[PBEsol] NbAuAl (I4mm): elastic Debye temperature = 319.2 K